Computed values

## In₂Te₅(I) in Cc
HSE06+D3(BJ) results
theoretical VBM–CBM gap: 1.39 eV

## Ga3AlAsSb2P in Pm
AM05 results
E_form: -0.23 eV atom⁻¹

## ZrPdSn in P6₃mc
HSE06 results
average DOS within approximately ±0.2 eV of the Fermi level: 0.194 states/eV per atom

## ScLaYAg in P4mm
LDA results
E_form: -0.13 eV atom⁻¹

## LiIn₂SbTe₂ in I4̄m2
HSE06 results
theoretical VBM–CBM gap: 1.11 eV

## MgZn₅SSe₅ in Pm
MACE-MPA-0+D3(BJ) (machine-learned potential) results
compression modulus: 64 GPa

## ZrTi₂CuCd₂ in I4/mmm
r2SCAN results
E_form: -0.07 eV atom⁻¹

## TaSi in Pnma, -1% uniaxial strain along [001]
r2SCAN+SOC results
atomic volume: 15.1 Å^3/atom